Relaxed structures from a DFT study of an O vacancy near the interface of HfO2 on Ge(001)

They can include metastable forms and reference structures, such as a clean host or a free molecule. Learned potentials proposed many of the starting structures, and made any amorphous part.

A periodic cell (Ge88H4Hf37O85), relaxed in HSE06:
214
Lattice="11.3521 0 0 0 11.3521 0 -0.0988 -0.4446 27.7928" pbc="T T T"
Ge 5.646 8.21 0.147
Ge 8.084 5.641 0.448
Ge 0.405 2.492 0.5
Ge 11.048 8.857 0.451
Ge 2.702 0.087 0.629
Ge 8.694 0.015 0.679
Ge 5.102 3.303 0.703
Ge 3.347 5.121 0.722
Ge 9.774 7.091 1.657
Ge 6.982 9.785 1.673
Ge 1.48 4.159 1.949
Ge 4.322 7.056 1.901
Ge 4.217 1.428 1.973
Ge 10.082 1.439 2.036
Ge 6.943 4.195 2.023
Ge 1.301 9.945 1.966
Ge 11.264 5.659 3.135
Ge 2.785 8.444 3.245
Ge 8.443 8.483 3.222
Ge 5.678 11.261 3.209
Ge 8.508 2.82 3.326
Ge 5.645 5.685 3.449
Ge -0.002 -0.039 3.5
Ge 2.778 2.737 3.464
Ge 1.348 7.022 4.644
Ge 7.082 1.322 4.678
Ge 9.909 4.28 4.712
Ge 9.852 9.842 4.743
Ge 4.221 9.887 4.678
Ge 4.223 4.204 4.792
Ge 7.09 7.107 4.777
Ge 1.404 1.363 4.906
Ge 8.464 -0.063 6.147
Ge 5.674 2.75 6.128
Ge 2.762 5.628 6.123
Ge 11.308 8.421 6.116
Ge 2.854 -0.087 6.213
Ge 11.297 2.835 6.191
Ge 8.499 5.672 6.173
Ge 5.629 8.497 6.158
Ge 7.074 4.192 7.548
Ge 4.184 7.044 7.544
Ge 4.282 1.357 7.603
Ge 9.872 1.368 7.573
Ge 1.396 4.233 7.6
Ge 9.926 7.05 7.615
Ge 1.378 9.825 7.556
Ge 7.064 9.894 7.59
Ge 5.61 5.602 8.94
Ge 5.675 -0.067 9.034
Ge 11.309 -0.088 8.951
Ge 2.834 2.791 8.985
Ge 8.486 2.805 9.003
Ge -0.017 5.625 9.029
Ge 2.77 8.42 9.005
Ge 8.508 8.498 9.01
Ge 1.39 1.331 10.331
Ge 7.047 7.032 10.32
Ge 7.097 1.37 10.429
Ge 4.22 4.221 10.446
Ge 9.951 4.18 10.435
Ge 4.209 9.841 10.382
Ge 1.351 7.043 10.49
Ge 9.936 9.896 10.488
Ge 8.511 5.687 11.733
Ge 2.781 -0.077 11.754
Ge 0.018 2.685 11.821
Ge 5.658 2.767 11.825
Ge 5.612 8.387 11.763
Ge 8.563 0.033 11.891
Ge 2.729 5.578 11.89
Ge -0.018 8.475 11.978
Ge 7.265 4.105 13.111
Ge 7.036 9.91 13.079
Ge 4.143 1.364 13.174
Ge 4.187 6.978 13.249
Ge 1.313 4.137 13.317
Ge 9.871 7.007 13.346
Ge 1.47 9.928 13.348
Ge 10.034 1.346 13.428
Ge 5.891 5.635 14.318
Ge 5.485 -0.186 14.446
Ge 10.787 5.094 14.53
Ge 9.085 3.296 14.583
Ge 8.167 8.355 14.555
Ge 3.174 8.732 14.647
Ge 2.605 2.531 14.697
O 6.754 7.211 14.723
Ge 0.252 0.07 14.918
O 4.374 9.989 15.25
O 1.469 1.322 15.533
H 6.302 0.481 15.569
O 5.859 5.177 16.027
H 11.233 5.357 15.956
O 3.505 2.812 16.148
O 2.59 8.428 16.245
O 8.638 3.018 16.271
O 7.983 8.788 16.267
O 3.002 5.597 16.393
O 10.899 10.756 16.35
O 8.454 5.927 16.702
Hf 6.568 7.092 16.877
O 0.034 7.876 17.045
O 4.944 8.038 17.223
O 4.315 0.511 17.361
O 8.082 0.467 17.523
O 5.763 2.993 17.531
Hf 7.469 4.157 17.483
Hf 1.839 6.877 17.451
Hf 3.967 4.361 17.579
Hf 4.017 9.779 17.594
O 2.08 10.617 17.56
Hf 2.41 1.281 17.707
O 0.261 5.61 17.937
Hf 6.201 1.065 17.978
O 2.192 3.297 18.142
Hf 0.247 9.677 18.06
Hf 9.832 6.67 18.196
Hf 8.162 9.782 18.173
O 6.098 10.254 18.21
O 5.829 5.591 18.383
Hf 9.725 1.51 18.547
O 0.486 1.17 18.587
O 7.554 7.695 18.56
O 9.837 8.577 18.802
O 2.796 5.648 18.927
O 1.886 8.294 18.931
O 9.851 10.854 18.883
O 8.032 2.689 18.983
O 10.453 3.438 18.983
O 8.315 5.229 18.983
Hf 0.894 4.243 19.313
O 3.967 9.842 19.622
O 2.872 1.093 19.753
O 5.748 0.932 19.879
O 4.241 3.745 19.877
Hf 6.768 6.408 19.955
O 0.603 10.18 20.079
O 10.236 6.102 20.195
O 7.741 10.146 20.154
Hf 9.058 3.993 20.477
O 10.062 1.34 20.622
O 5.959 8.118 20.614
Hf 5.75 10.205 20.623
Hf 1.003 0.822 20.654
O 1.247 2.843 20.843
Hf 2.43 9.063 20.789
Hf 4.417 2.06 20.875
Hf 3.404 5.42 20.876
O 1.247 5.419 21.038
Hf 9.562 10.402 20.992
O 7.827 5.382 21.336
O 3.354 7.325 21.449
O 5.361 5.756 21.514
O 10.457 3.873 21.93
Hf 11.004 6.726 21.942
O 9.562 8.581 21.923
O 2.037 10.812 22.006
O 8.075 2.986 22.073
O 4.193 9.51 22.103
O 5.45 0.284 22.248
O 0.912 8.306 22.167
O 10.926 -0.135 22.374
O 8.38 0.129 22.386
O 3.229 1.723 22.474
O 5.35 3.082 22.462
O 3.042 4.353 22.535
Hf 5.198 7.735 22.489
Hf 1.019 3.86 22.642
Hf 9.69 1.832 22.764
Hf 6.756 4.451 22.766
O 6.767 9.21 22.77
Hf 3.67 -0.132 23.302
O 9.57 6.435 23.348
O 0.376 2.037 23.427
O 6.83 6.672 23.359
O 0.636 5.682 23.549
Hf 0.606 9.877 23.464
Hf 8.423 8.194 23.656
Hf 6.836 -0.196 23.771
Hf 3.88 3.164 23.948
O 2.457 9.863 24.329
O 9.605 3.372 24.46
O 10.351 9.06 24.454
O 9.315 0.955 24.631
O 4.996 4.705 24.616
O 4.883 7.589 24.615
O 1.914 3.676 24.683
O 7.467 4.533 24.695
O 5.012 10.453 24.664
O 6.769 1.627 24.771
O 3.129 1.377 24.911
O 7.997 9.872 24.919
Hf 9.476 5.35 25.048
O 0.316 -0.159 25.155
Hf 1.155 1.707 25.268
Hf 6.251 6.182 25.29
Hf 1.516 5.711 25.455
O 8.214 6.969 25.464
O 2.298 7.5 25.645
Hf 3.688 8.945 25.584
Hf 9.735 10.622 25.624
Hf 8.31 2.412 25.675
O 11.072 5.723 26.179
O 11.179 2.45 26.66
O 8.612 4.175 26.939
O 2.676 4.961 26.911
H 0.259 8.04 26.926
O 8.513 0.595 27
H 5.457 2.469 27.073
O 3.402 9.959 27.28
O 6.583 6.139 27.467
O 1.577 0.901 27.597
O 9.836 9.784 27.613

A periodic cell (Ge176H8Hf74O171, charge +2), relaxed in HSE06:
429
Lattice="11.3521 11.3521 0 -11.3521 11.3521 0 -0.0988 -0.4446 27.7928" pbc="T T T"
Ge 5.872 8.013 0.381
Ge -0.304 20.215 0.369
Ge 0.433 2.488 0.499
Ge -3.169 5.551 0.518
Ge -5.486 7.965 0.494
Ge -0.224 8.764 0.492
Ge 0.334 13.789 0.504
Ge -3.097 16.857 0.514
Ge -8.649 11.405 0.592
Ge 2.65 11.445 0.646
Ge 8.729 11.399 0.634
Ge 3.339 5.042 0.675
Ge -2.543 11.251 0.687
Ge -6.218 14.614 0.65
Ge 5.135 14.617 0.669
Ge 3.331 16.373 0.709
Ge -1.481 18.411 1.634
Ge -1.503 7.017 1.7
Ge -4.257 9.777 1.726
Ge 7.083 9.831 1.673
Ge 4.269 6.935 1.915
Ge -7.118 12.74 1.923
Ge 4.229 12.75 1.941
Ge 1.465 15.438 1.942
Ge 1.295 21.274 1.924
Ge -1.244 1.424 2.029
Ge 1.521 4.1 1.975
Ge 1.318 9.916 2.003
Ge -4.382 15.478 2.025
Ge 6.968 15.481 2.04
Ge 4.238 18.266 1.973
Ge -1.261 12.716 2.087
Ge -0.043 16.979 3.145
Ge -0.031 5.601 3.172
Ge -5.663 11.234 3.2
Ge 5.681 11.233 3.2
Ge -2.861 19.777 3.201
Ge 2.772 19.784 3.244
Ge -2.827 2.767 3.345
Ge -2.85 8.41 3.26
Ge 2.821 8.422 3.26
Ge -2.847 14.105 3.35
Ge -5.669 16.982 3.446
Ge -11.336 11.277 3.481
Ge 0.021 11.26 3.548
Ge -8.523 14.031 3.463
Ge 2.787 14.035 3.453
Ge 5.665 16.961 3.476
Ge -1.419 4.232 4.718
Ge 1.389 6.983 4.657
Ge -7.111 9.847 4.662
Ge 4.257 9.85 4.683
Ge -4.255 12.615 4.697
Ge 7.105 12.623 4.681
Ge -1.424 15.591 4.694
Ge 1.373 18.339 4.655
Ge -1.476 21.164 4.728
Ge -4.244 7.052 4.786
Ge 7.118 7.071 4.761
Ge -1.473 9.795 4.778
Ge -7.101 15.512 4.793
Ge 4.226 15.495 4.801
Ge -9.924 12.67 4.893
Ge 1.433 12.673 4.922
Ge 2.799 5.591 6.131
Ge -0.007 8.378 6.135
Ge -5.653 14.065 6.136
Ge 5.692 14.054 6.132
Ge 2.786 16.947 6.13
Ge -0.026 19.741 6.114
Ge -0.027 2.792 6.188
Ge -2.827 5.623 6.18
Ge -5.706 8.46 6.153
Ge 5.663 8.459 6.157
Ge -8.474 11.226 6.204
Ge -2.87 11.245 6.17
Ge 2.886 11.225 6.221
Ge 8.485 11.244 6.151
Ge -0.034 14.158 6.187
Ge -2.826 16.983 6.163
Ge -4.261 4.153 7.544
Ge -7.145 7.012 7.543
Ge 4.214 7.016 7.542
Ge -4.252 15.514 7.542
Ge 1.401 21.145 7.548
Ge -1.456 1.332 7.565
Ge 1.418 4.199 7.592
Ge -1.406 7.011 7.615
Ge 1.407 9.794 7.562
Ge -4.277 9.854 7.595
Ge 7.084 9.858 7.593
Ge -7.056 12.675 7.597
Ge -1.455 12.693 7.569
Ge 4.303 12.673 7.61
Ge 1.411 15.558 7.597
Ge -1.41 18.369 7.606
Ge -0.019 -0.118 8.948
Ge -5.715 5.575 8.939
Ge 5.64 5.576 8.936
Ge -2.844 2.772 8.997
Ge 2.853 2.76 8.982
Ge 0.008 5.594 9.025
Ge -8.559 8.393 9.003
Ge 2.802 8.396 9.007
Ge -2.827 8.461 9.012
Ge 8.526 8.462 9.011
Ge -0.017 11.241 8.952
Ge -5.661 11.258 9.031
Ge 5.697 11.254 9.038
Ge -2.839 14.133 8.999
Ge 2.854 14.119 8.984
Ge 0 16.952 9.028
Ge 1.407 1.305 10.325
Ge -4.284 7 10.326
Ge 7.065 7.003 10.323
Ge 1.408 12.667 10.326
Ge -1.38 4.153 10.42
Ge 4.242 4.199 10.433
Ge -7.123 9.819 10.376
Ge 4.227 9.826 10.386
Ge -4.235 12.701 10.414
Ge 7.118 12.697 10.422
Ge -1.384 15.51 10.432
Ge 4.242 15.553 10.443
Ge 1.375 7.022 10.474
Ge -1.399 9.871 10.476
Ge 9.955 9.867 10.476
Ge 1.372 18.371 10.48
Ge -2.812 5.656 11.733
Ge -8.553 11.251 11.749
Ge -2.828 17.009 11.739
Ge 0.035 2.667 11.808
Ge -5.719 8.371 11.759
Ge 5.629 8.368 11.757
Ge 2.799 11.271 11.757
Ge 0.039 14.022 11.818
Ge -5.671 14.099 11.812
Ge 5.684 14.098 11.823
Ge 2.752 5.566 11.876
Ge -2.777 11.364 11.877
Ge 8.578 11.36 11.88
Ge 2.755 16.921 11.889
Ge 0.008 8.457 11.963
Ge 0.001 19.802 11.967
Ge -4.055 4.074 13.115
Ge -4.302 9.9 13.069
Ge 7.044 9.899 13.064
Ge -4.079 15.431 13.121
Ge 4.19 6.977 13.242
Ge -7.185 12.704 13.151
Ge 4.162 12.717 13.175
Ge 1.329 4.13 13.287
Ge -7.149 6.977 13.252
Ge -1.449 6.995 13.332
Ge -9.874 9.904 13.329
Ge 1.47 9.927 13.332
Ge 1.333 15.482 13.304
Ge -1.461 18.341 13.335
Ge -1.313 1.34 13.405
Ge -1.315 12.69 13.407
Ge -5.419 5.639 14.288
Ge -5.458 16.983 14.303
Ge -5.855 11.159 14.431
Ge 5.498 11.158 14.434
Ge -0.529 5.089 14.524
Ge 8.177 8.344 14.531
Ge -3.145 8.363 14.541
Ge -0.54 16.435 14.524
Ge -2.232 3.287 14.6
Ge 3.174 8.74 14.634
Ge -2.249 14.636 14.585
Ge 2.62 2.526 14.66
O -4.558 7.218 14.69
O 6.766 7.2 14.706
Ge -8.18 8.723 14.656
Ge 2.617 13.887 14.704
Ge -11.084 11.421 14.874
Ge 0.262 11.434 14.904
O -7.004 10.015 15.226
O 4.374 9.996 15.236
O 1.484 1.318 15.497
O 1.476 12.681 15.527
H -5.042 11.817 15.561
H 6.317 11.818 15.56
H -0.076 5.354 15.947
O -5.448 5.19 15.996
O -5.508 16.544 16.02
H -0.103 16.695 15.954
O -7.864 14.183 16.127
O 2.579 8.453 16.232
O 7.979 8.787 16.242
O 3.479 14.193 16.173
O -2.644 3.018 16.308
O -3.334 8.801 16.252
O -0.452 10.783 16.337
O 10.901 10.753 16.294
O -2.678 14.358 16.285
O 2.587 19.793 16.261
O 2.992 5.625 16.361
O 3.006 16.987 16.431
O -2.875 5.942 16.68
O -2.919 17.272 16.685
Hf -4.774 7.109 16.835
Hf 6.56 7.108 16.855
O -0.001 7.906 17.046
O -0.001 19.238 17.012
O -6.363 8.11 17.147
O 4.95 8.068 17.209
O -7.027 11.896 17.343
O 4.298 11.894 17.35
Hf -3.88 4.189 17.448
Hf 1.831 6.899 17.43
Hf -3.881 15.516 17.445
Hf 3.964 4.395 17.542
O -9.277 10.649 17.542
O -3.278 11.822 17.497
O 8.045 11.868 17.456
O -5.594 14.372 17.503
O 5.752 14.39 17.517
Hf 1.795 18.246 17.462
Hf -7.333 9.822 17.558
Hf 4.005 9.807 17.573
O 2.068 10.647 17.557
Hf 3.939 15.734 17.61
Hf -8.943 12.665 17.659
Hf 2.394 12.663 17.722
O 0.261 5.645 17.928
Hf 6.178 12.464 17.948
O 0.214 16.98 17.936
Hf 0.239 9.704 18.04
Hf -5.141 12.456 17.985
Hf 0.227 21.06 18.016
O 2.217 3.325 18.136
Hf 8.16 9.842 18.104
Hf -1.529 6.704 18.195
Hf -3.202 9.795 18.163
O -5.258 10.288 18.236
O 6.09 10.296 18.198
O 2.156 14.677 18.155
Hf -1.553 18.087 18.157
O -5.558 5.63 18.346
O 5.815 5.612 18.375
O 0.484 1.231 18.533
Hf -1.645 1.585 18.463
O -3.781 7.71 18.522
O 7.591 7.682 18.532
Hf -1.631 12.86 18.513
O 0.473 12.552 18.593
O -1.532 20.007 18.747
O -1.5 10.859 18.839
O 9.843 10.93 18.779
O 2.816 5.678 18.898
O 1.88 8.33 18.893
O -1.507 8.593 18.887
O 1.801 19.677 18.923
O -0.909 3.489 18.956
O -3.067 5.263 18.959
O -3.356 14.007 18.96
O 8.023 14.081 18.961
O -0.934 14.797 19.004
O -3.055 16.553 18.981
O 2.72 17.014 18.966
Hf 0.895 4.267 19.287
Hf 0.856 15.629 19.319
O -7.421 9.858 19.577
O 3.974 9.885 19.593
O -8.499 12.46 19.723
O 2.859 12.482 19.773
Hf -4.617 6.44 19.914
O -5.638 12.319 19.875
O 5.746 12.346 19.862
O -7.095 15.124 19.91
O 4.203 15.13 19.902
Hf -4.555 17.746 19.912
O -3.61 10.182 20.146
O 0.603 10.221 20.061
O 7.761 10.207 20.077
O 0.508 21.572 20.063
O -1.119 6.066 20.186
O -1.177 17.606 20.151
Hf -2.301 4.044 20.449
O -5.404 8.165 20.53
O 5.969 8.15 20.499
Hf -2.366 15.278 20.465
Hf 0.975 0.859 20.598
O -1.291 1.383 20.555
Hf -5.625 10.235 20.57
Hf 5.792 10.307 20.56
O -1.299 12.671 20.613
Hf 2.407 9.12 20.726
Hf 0.973 12.218 20.682
O 1.25 2.865 20.827
Hf -8.956 9.097 20.759
O 1.24 14.247 20.848
Hf 3.407 5.444 20.858
Hf 9.59 10.488 20.9
Hf -7.001 13.409 20.866
Hf 4.402 13.444 20.902
Hf 3.348 16.783 20.911
O 1.27 5.427 20.998
Hf -1.769 10.333 20.951
O 1.151 16.808 21.093
O -3.541 5.446 21.312
O 3.352 7.374 21.35
O -3.568 16.711 21.358
O 3.315 18.71 21.351
O -6.026 5.792 21.47
O 5.388 5.819 21.559
O -0.897 3.875 21.909
Hf -0.383 6.737 21.933
O -1.813 8.521 21.904
O -0.975 15.188 21.903
Hf -0.438 18.188 21.876
O -1.787 20.062 21.894
O -3.304 3.041 22.048
O -7.192 9.543 22.046
O 4.164 9.573 22.042
O -9.352 10.839 21.967
O 2.023 10.851 22.005
O -3.345 14.268 22.034
O 0.908 8.311 22.101
O -5.917 11.642 22.246
O 5.407 11.715 22.221
O 0.895 19.694 22.174
Hf 5.184 7.862 22.266
O 8.359 11.576 22.281
Hf -6.197 7.756 22.411
O -0.45 11.151 22.352
O 10.906 11.322 22.351
O -2.974 11.439 22.407
O 3.068 4.396 22.542
O -8.177 13.091 22.491
O 3.209 13.124 22.492
O -6.041 14.363 22.489
O 5.276 14.56 22.501
Hf 1.034 3.885 22.613
O 6.779 9.362 22.56
Hf 0.923 15.228 22.644
O 2.939 15.818 22.64
Hf -1.656 1.9 22.729
Hf -4.592 4.508 22.748
Hf -1.703 13.101 22.746
Hf -4.638 15.703 22.733
O -4.601 9.178 22.766
O -1.982 17.909 23.151
Hf -7.71 11.219 23.288
Hf 3.637 11.25 23.297
O 0.388 13.321 23.319
O -1.817 6.394 23.355
O -4.607 6.657 23.389
Hf 0.636 9.843 23.437
Hf 0.569 21.293 23.431
O 0.344 2.12 23.476
O 0.666 5.716 23.471
Hf -2.969 8.156 23.648
Hf 8.373 8.321 23.632
Hf 6.885 11.274 23.659
O 0.275 16.975 23.651
O 6.343 7.2 23.803
Hf -4.543 11.121 23.764
Hf -7.472 14.546 23.967
Hf 3.814 14.572 23.999
O -6.753 7.491 24.338
O -8.959 9.921 24.325
O 2.478 9.858 24.308
O -1.823 3.415 24.44
O -0.961 8.972 24.421
O -1.694 14.672 24.438
O -1.079 20.492 24.415
O -3.735 16.081 24.462
O 5.013 10.326 24.596
O -6.364 10.433 24.635
O -1.813 12.222 24.643
O 9.099 12.355 24.552
O 1.931 3.736 24.681
O -4.004 4.5 24.729
O 6.575 13.021 24.719
O 1.785 15.015 24.701
O -6.229 16.023 24.653
O -4.338 12.929 24.801
Hf -1.717 16.727 24.784
O -3.322 9.85 24.888
O 7.915 9.939 24.869
O 3.043 12.725 24.913
O -8.2 12.789 24.936
O 4.826 16.073 24.857
O 0.22 -0.066 25.125
Hf -1.945 5.385 25.096
O 0.386 11.092 25.166
Hf 1.058 13.017 25.211
Hf 1.168 1.746 25.281
Hf -5.3 6.288 25.308
O 2.695 7.373 25.253
Hf 1.566 5.737 25.356
Hf -4.881 17.459 25.436
O -3.003 18.309 25.418
O -3.228 6.971 25.461
Hf 1.449 17.047 25.496
Hf -7.705 8.868 25.552
Hf 3.769 9.032 25.622
Hf -1.556 10.497 25.609
Hf 9.661 10.712 25.58
Hf 8.127 13.883 25.571
O 2.158 18.861 25.626
Hf -2.777 13.621 25.774
O -0.262 5.834 26.056
O -0.341 17.03 26.22
O 5.304 7.771 26.463
O -0.087 2.539 26.673
O -6.146 7.802 26.655
O -0.345 13.661 26.663
H 0.263 19.416 26.843
O -2.716 4.159 26.932
O 2.602 5.061 26.938
O -2.851 15.414 26.903
H 0.388 7.942 26.994
O -2.74 11.807 27.012
O 8.471 11.974 26.973
H -5.858 13.782 27.027
H 5.494 13.783 27.041
O 2.575 16.328 26.961
O -7.993 9.922 27.236
O 3.288 9.931 27.267
O 9.823 9.799 27.549
O -4.657 6.07 27.615
O -1.437 9.659 27.616
O -9.78 12.229 27.581
O 1.531 12.245 27.604
O -4.573 17.456 27.625
